DFT results

Within HSE06 on r2SCAN geometries, Bi-doped SiGe (F-43m, 7.3×10²⁰ cm⁻³, 3.12% of Ge sites substituted) (ordered alloy, periodically repeated neutral dopants, lattice constants fixed at the undoped r2SCAN values, no SOC) (remark: this method missed its lab check) is found to have an optical effective mass (undoped host with as many electrons in rigid bands) of 0.361 m_e and a unscreened plasma energy (undoped host with as many electrons in rigid bands) of 1.67 eV.